Computed values

[HSE06+BSE] CaO₂ in Pna2₁, -3% (001) biaxial strain, out-of-plane dimension fixed: binding energy of the lowest direct exciton = 2.537 eV, energy of the lowest bright exciton = 5.245 eV, refractive index at 589 nm with excitons = 1.885; vs experiment: unstrained CaO2 (tetragonal, I4/mmm): refractive index = 1.895 (at 589 nm)
[G0W0+BSE] TiSiO4 in I-4: binding energy of the lowest direct exciton = 2.297 eV, energy of the lowest bright exciton = 5.836 eV, refractive index at 589 nm with excitons = 1.606
[G0W0+BSE] POFCl₂ in P2₁/c, under 6 GPa pressure: binding energy of the lowest direct exciton = 2.309 eV, energy of the lowest bright exciton = 7.394 eV, refractive index at 589 nm with excitons = 1.718
[G0W0+BSE] ZrAs₂O₆F₂ in P3̄m1, under 2 GPa pressure: binding energy of the lowest direct exciton = 1.105 eV, refractive index at 589 nm with excitons = 1.756
[G0W0+BSE] YSeO₃F in P2₁/m, uniaxial [100] strain of +0.75%: binding energy of the lowest direct exciton = 1.575 eV, energy of the lowest bright exciton = 5.160 eV, refractive index at 589 nm with excitons = 1.755
[HSE06+BSE] CaAl2Si2O8 in P-3: binding energy of the lowest direct exciton = 0.965 eV, energy of the lowest bright exciton = 5.909 eV, refractive index at 589 nm with excitons = 1.676; vs experiment: CaAl2Si2O8 (anorthite, P-1): refractive index = 1.585 (average index)
[HSE06+BSE] NaCaLuH6 in P-6, -1% biaxial strain in the (0001) plane (remark: doubtful): binding energy of the lowest direct exciton = 0.488 eV, energy of the lowest bright exciton = 4.255 eV, refractive index at 589 nm with excitons = 2.347
[HSE06+BSE] SiO₂ in Cc, -0.8% (010) biaxial strain: binding energy of the lowest direct exciton = 1.286 eV, refractive index at 589 nm with excitons = 1.545; vs experiment: unstrained SiO2 (tridymite, Cc): refractive index = 1.47 (at 589 nm, average over directions); unstrained SiO2 (α-quartz, P3121): exciton binding energy = 0.6 eV (single crystal, approximate, absorption edge minus first exciton peak)
[HSE06+BSE] CrF₆ in R3̄, under 4 GPa pressure: binding energy of the lowest direct exciton = 2.404 eV, energy of the lowest bright exciton = 2.376 eV
[HSE06+BSE] Zr3TiO8 in P-43m, +1.6% biaxial strain in the (001) plane, other dimensions held: binding energy of the lowest direct exciton = 0.584 eV, energy of the lowest bright exciton = 4.495 eV, refractive index at 589 nm with excitons = 2.365
[HSE06+BSE] Cs₃FCl₂ in P3̄m1: binding energy of the lowest direct exciton = 1.012 eV, energy of the lowest bright exciton = 5.285 eV, refractive index at 589 nm with excitons = 1.695
[HSE06+BSE] Mg3ZnO4 in R-3m, +1.6% uniaxial strain along [1-100], other dimensions held: binding energy of the lowest direct exciton = 0.560 eV, refractive index at 589 nm with excitons = 1.910
[G0W0+BSE] Ca2V2O7 in C2/m: binding energy of the lowest direct exciton = 2.259 eV, energy of the lowest bright exciton = 3.939 eV, refractive index at 589 nm with excitons = 1.882
[HSE06+BSE] zircon-type HfSiO₄, +4.5% shear, axes [110] and [001]: binding energy of the lowest direct exciton = 0.965 eV, energy of the lowest bright exciton = 6.170 eV, refractive index at 589 nm with excitons = 2.025
[HSE06+BSE] FrKF2 in R-3m, -1.2% biaxial strain in the (0001) plane: binding energy of the lowest direct exciton = 0.932 eV, energy of the lowest bright exciton = 6.137 eV, refractive index at 589 nm with excitons = 1.609
[HSE06+BSE] MgH₄O₂Br₂ in C2/m, same cell size and shape as MgH₄O₂I₂: binding energy of the lowest direct exciton = 0.989 eV, energy of the lowest bright exciton = 4.195 eV, refractive index at 589 nm with excitons = 1.734
[HSE06+BSE] AgIn₂AlF₆ in Fm3̄m: binding energy of the lowest direct exciton = 1.536 eV
[HSE06+BSE] LaCl2Br in R-3m (remark: doubtful): binding energy of the lowest direct exciton = 0.972 eV, energy of the lowest bright exciton = 3.731 eV, refractive index at 589 nm with excitons = 2.037
[G0W0+BSE] ZnAl2TiO6 in R3: binding energy of the lowest direct exciton = 0.898 eV, energy of the lowest bright exciton = 4.700 eV, refractive index at 589 nm with excitons = 2.010
[HSE06+BSE] wolframite-type GaTaO₄, uniaxial [100] strain of +1% (remark: doubtful: the k-points may have missed a band edge, or a crossing of bands): binding energy of the lowest direct exciton = 0.560 eV
[G0W0+BSE] double perovskite Ba₂CdWO₆ in Fm3̄m: binding energy of the lowest direct exciton = 1.014 eV, energy of the lowest bright exciton = 4.190 eV, refractive index at 589 nm with excitons = 2.246
[G0W0+BSE] rhombohedral BaTiO₃: binding energy of the lowest direct exciton = 0.564 eV, refractive index at 589 nm with excitons = 2.342; vs experiment: BaTiO3 (cubic): refractive index = 2.42 (at 633 nm, above Curie temperature)
[HSE06+BSE] rutile-type ZrO₂: binding energy of the lowest direct exciton = 0.396 eV, refractive index at 589 nm with excitons = 2.271; vs experiment: ZrO2 (phase not stated): refractive index = 2.05 (at 525 nm, approximate, for 500-550 nm)
[HSE06+BSE] Rb₂MgCdF₆ in Fm3̄m, +2.25% (001) biaxial strain: binding energy of the lowest direct exciton = 1.673 eV, energy of the lowest bright exciton = 5.958 eV, refractive index at 589 nm with excitons = 1.552
[HSE06+BSE] TaPO5 in P4/nmm, at 5 GPa: binding energy of the lowest direct exciton = 1.219 eV, energy of the lowest bright exciton = 4.995 eV, refractive index at 589 nm with excitons = 2.102
[HSE06+BSE] AlB7N8 in P3m1, +0.5% biaxial strain in the (0001) plane: binding energy of the lowest direct exciton = 0.823 eV, energy of the lowest bright exciton = 5.389 eV, refractive index at 589 nm with excitons = 2.153
[HSE06+BSE] CdB₂SiO₆ in R3̄, same cell size and shape as CdB₂GeO₆: binding energy of the lowest direct exciton = 0.533 eV, energy of the lowest bright exciton = 5.263 eV, refractive index at 589 nm with excitons = 1.870
[HSE06+BSE] Li₃Nb₂BiO₉ in P3̄m1: binding energy of the lowest direct exciton = 0.501 eV, refractive index at 589 nm with excitons = 2.291
[HSE06+BSE] Cs₃F₂Br in P3̄m1, -3% (101̄0) biaxial strain: binding energy of the lowest direct exciton = 0.802 eV, energy of the lowest bright exciton = 4.726 eV, refractive index at 589 nm with excitons = 1.715
[HSE06+BSE] double perovskite Ba2ScNbO6 in Fm-3m, at 8 GPa: binding energy of the lowest direct exciton = 0.498 eV, refractive index at 589 nm with excitons = 2.330
[G0W0+BSE] NaLaHfO4 in P4/nmm, on the lattice of NaLaTiO4 (remark: doubtful): binding energy of the lowest direct exciton = 0.800 eV, refractive index at 589 nm with excitons = 1.940
[HSE06+BSE] calcite CaCO₃, under 8 GPa pressure: binding energy of the lowest direct exciton = 2.975 eV, energy of the lowest bright exciton = 6.038 eV, refractive index at 589 nm with excitons = 1.744; vs experiment: CaCO3 (R-3c) at ambient pressure: refractive index = 1.63 (average, white pigment)